DFT results

Calculations on subsurface interstitial O under the TiN(100) surface (1.4 O atoms/nm², most stable site up to 2.15 Å deep) with rev-vdW-DF2 (remark: a host atom moved far off its site) yield a maximal displacement magnitude among host atoms of 1.39 angstrom and an elastic energy of the host crystal of 2.88 eV.
Calculations on an undercoordinated C site (three Si neighbors, one dangling bond) to which F has been added near the boundary between SiO₂ and 4H-SiC(112̄0) (distance 0.9 Å from interface 2 into 4H-SiC) with TASK (remark: one site in one model; a lower structure may be missing; the passivant doesn't stay bonded at the defect; the defect moves or rebonds away from this site; its rebonding leaves an atom further out short of a bond; its depth differs with its charge; the same calculation in HSE06 missed its lab check) yield an Et − Ev (-1/-2), 4H-SiC of 2.42 eV.
With r2SCAN+rVV10, we obtain for wz-Zn₀.₆₇Mg₀.₃₃O with Ti and compensating vacancies on 4.17% and 4.17% of the cation lattice sites, respectively (zero stress, one Zn₂₈Mg₁₆Ti₂O₄₈ special quasirandom structure (SQS)) (remark: the same calculation in HSE06 missed its lab check) a computed electronic band gap (counting any defect levels) of 2.1 eV.
Calculations on near-interface N_O in an a-Al₂O₃/a-InGaZnO₄ stack (5.2 Å from interface 2 in a-Al₂O₃, coordinated by 3 Al) with HSE06 (remark: one site in one model; one charge is only metastable; a nearby site is lower; a lower state of another sort isn't counted; includes a wider rearrangement of the stack; not converged with the cell's size; an unsure charge correction; this method missed its lab check; includes rebonding) yield a vertical charge transition level above the VBM of amorphous InGaZnO₄ (charge +3 → +4) of 0.64 eV, a Franck-Condon shift in the final state of the +3 → +4 charge transition of 2.39 eV and a ΔQ (+4/+3) of 5.1 amu^½ Å.
Calculations on an O atom (bonded to 2 Ga and 1 Zn at 1.85 to 1.94 Å) in amorphous multicomponent oxide with In, Ga and Zn cations in a mole ratio of 1:3:2 (pristine, quenched model 8) with LAK on r2SCAN geometries (remark: such values missed their lab check; a learned potential made the glass) yield a ¹⁷O NMR quadrupolar coupling parameter C_Q of 2.63 MHz.
Calculations on P on S's site in zinc-blende ZnS (F-43m) (net spin 1 μB at charge +2 and 0 μB at charge +1) with HSE06 (remark: one charge is never the lowest (negative U); such values missed their lab check) yield an effective phonon energy at charge +2, +2/+1 configuration coordinate of 13 meV, a Franck–Condon shift dFC in charge state +1, from the geometry of charge state +2 of 0.73 eV, a SHR in charge state +1, from the geometry of charge state +2 of 37, an effective phonon energy at charge +1, +2/+1 configuration coordinate of 18 meV and a luminescence band width at 0 K for capture of an electron by the defect with charge +2 of 0.27 eV.
Calculations on the gas-phase dissociation Hf(NiPr2)(OMe)3⁻ → Hf(NiPr2)(OMe)2 + OCH3⁻ with ωB97M-V//ωB97X-D3(BJ) (remark: not checked against measurements; the ion is at best metastable) yield a 0 K dissociation energy of 2.96 eV.
Calculations on the reaction O-H* + O-La(C5H5)2* → (O)2La(C5H5)* + CpH (later ligand exchange; following O-H* + LaCp3 → O-La(C5H5)2* + CpH; the grafted La is bonded to one O and two OH of the surface) on hydroxylated (0001) slab of hexagonal La₂O₃ bearing 10.0 OH per square nanometer of surface (1.20 nm² surface cell) with r2SCAN+rVV10 (remark: not checked against measurements) yield a ΔE_rxn (separated products) of 1.81 eV, an energy change of reaction to the separated products at the most favorable site identified of 1.75 eV, a pre-desorption reaction energy (to adsorbed products) of 1.05 eV and a desorption energy of the volatile product of 0.76 eV.
Calculations on a silicon atom occupying an indium lattice site in InN (defects of charge +1, no scattering by free electrons or holes, mean over crystal directions) with HSE06 (partly with r2SCAN force constants) + T-matrix and Boltzmann transport (remark: the same calculation in r2SCAN missed its lab check on dopants that give free carriers; the defect's scattering is probably a little low) yield a defect concentration at which κ_latt(300 K) is 10% below its defect-free value of 5.2e+18 cm^-3 and a defect concentration at which κ_latt(300 K) is 50% below its defect-free value of 1e+20 cm^-3.
With rev-vdW-DF2, we obtain for AlCl₃(ads) → AlCl₂(ads) + Cl(ads) on Al₃Ti(110) (Al termination, I precoverage 6.4 nm⁻²) (surface cell area 1.4 nm²) (remark: the layer has a lower arrangement that the search missed; the saddle has no imaginary mode on a rigid slab; getting through the layer probably has a higher barrier; the saddle is mainly another motion than the bond's breaking) an Al-Cl separation at the saddle point for the dissociating bond of 3.23 angstrom, a net Bader charge of the adsorbate at the transition state of -1.04 e and an E_ZPE(TS) − E_ZPE(IS) of -0.01 eV.
Calculations on the etch step (*N)Si(OH)3 + H2O(g) → *NH + Si(OH)4(g) (H2O breaking the last Si-N back bond, with a neighbouring group of the surface as the proton's relay; once the site has reacted with 2 H2O) on a-Si₃N₄ surface model with 4.3 NH₂ sites and 4.3 NH sites per nm² (reacting Si initially has nearest neighbors O at 1.62, 1.64 and 1.64 Å and N at 1.75 Å and loses its bond to the one at 1.75 Å, 1.16 nm² cell) with r2SCAN+rVV10 (remark: this method missed its lab check on barriers; its edge-sharing tetrahedra may be unusually reactive; one patch of a glass that a learned potential made; one site of one small amorphous model; the surface is metastable, as it has a lower form) yield an activation energy Ea with respect to the adsorbed reactant state of 1.38 eV, a transition-state energy relative to the separated reactants of 0.78 eV, a reverse barrier from the adsorbed products of 1.72 eV and a largest forward energy span between any two states of the reaction profile, including desorption of 1.38 eV.
With PBEsol ΔSCF on r2SCAN+rVV10 geometries, we obtain for a Cl atom (in Cl2Si; bonded to Si; accepting an H bond from O; Cl-Si 2.19 Å) of the adsorbed product of the step O-H* + O-SiCl3* → (O)2SiCl2* + HCl (earlier: SiCl4 binds at O-H and loses Cl as HCl) on hydroxylated α-Al₂O₃(0001) slab carrying 15.3 bridging OH groups per square nanometer of surface (surface coverage 0.73 nm⁻²) (remark: its lab check passed, but had no case like this; the product may have lower forms) an EB(Cl 2p3/2) (adsorbate-free surface E_vac = 0, calibrated to one experimental line) of 203.42 eV.
Calculations on the reaction Ni(CH2CHCH2)(Cp)* → Ni(Cp)* + CH2CHCH2* on Si-terminated NiSi2(111) precovered with 15.6 Ni per nm² (surface cell area 1.15 nm²) with r2SCAN+rVV10//rev-vdW-DF2 (remark: the same calculation in rev-vdW-DF2 missed its lab check on clean surfaces' barriers; DFT didn't follow the whole path) yield a transition-state energy relative to the adsorbed reactant of 0.82 eV, an Ea of the reverse step, with the products adsorbed apart as the reference of 1.13 eV and a transition-state energy referenced to the vapour-phase reactant of -2.01 eV.
With rev-vdW-DF2//r2SCAN+rVV10, we obtain for the etch step (*Si)3CF + F(g) → (*Si)2CF2 + *Si• (F• breaking the C-Si back bond, from the C side) on (0001̄) face of 4H-SiC with a monolayer of F, one on each top C atom (0.98 nm² surface cell) (remark: not checked against measurements; on the hexagonally stacked one of this polytype's two terraces) a pre-reaction adsorption energy, negative for a bound state of -0.26 eV.
With HSE06, we obtain for the complex formed by a lithium atom occupying a magnesium lattice site and a lithium atom occupying a magnesium lattice site in MgO (energetically preferred configuration in each charge state) (remark: the supercell may bias an open shell's anisotropy; not checked against measurements) a minimum principal component of the elastic dipole tensor for q = 0 (positive = expansive) of -3.1 eV, an intermediate eigenvalue of the elastic dipole tensor in charge state 0 (positive for lattice expansion) of -0.4 eV and a maximum eigenvalue of the elastic dipole tensor Pij for q = 0 (positive = expansive) of 7.1 eV.
Calculations on a free-standing (001) slab of monoclinic (P21/c) ZrO₂ with 6 cation layers (2×1 cell, bare, 1 Ti_Zr per 54 Å² cell, dopants in the middle layers) with r2SCAN+rVV10 (remark: not checked against measurements; the k-mesh can miss a band edge) yield a surface ionization potential on the side where the vacuum level lies higher of 8.17 eV, an ionization energy of the surface with the lower vacuum level of 8.11 eV, an electron affinity of the surface with the higher vacuum level of 4.55 eV, an electron affinity (EA) on the lower-vacuum-level side of 4.49 eV and a computed electronic band gap (counting any surface states) of 3.6 eV.